DFT results

[HSE06] HfSnO₃ (R-3, no. 148): calculated E_g (1L) = 4.60 eV
[HSE06] InV(BF₄)F₂ (P1, no. 1): calculated E_g (1L) = 2.99 eV
[HSE06] GeSi2As3 (C2/m): calculated E_g (1L) = 2.30 eV
[HSE06] CaBi₂F₁₂ (P-1, no. 2): calculated E_g (1L) = 5.36 eV
[HSE06] NiS2 (P21/c): calculated E_g (1L) = 2.51 eV
[r2SCAN+rVV10] V₂O₅ (Pnma, no. 62): calculated E_g (1L) = 2.49 eV, calculated smallest direct gap of the isolated layer = 2.74 eV
[HSE06] Bi₃AsS₆ (P2₁/m, no. 11): calculated E_g (1L) = 1.70 eV
[HSE06] Sc₂CCl₂ (P-3m1, no. 164): calculated E_g (1L) = 1.70 eV
[HSE06] CeMo2O8 (P-3m1): calculated E_g (1L) = 3.81 eV
[HSE06] Cd2P2Se6 (R-3): calculated E_g (1L) = 2.37 eV
[HSE06] CaVBr₄ (C2/m, no. 12): calculated E_g (1L) = 4.17 eV
[HSE06] Ba2SeBr2 (R-3m): calculated E_g (1L) = 4.16 eV